Computed values

Br6 Cs1 Hg1 La1 (P312), at 1 GPa | DFT-PBEsol | calculated bandgap: 2.00 eV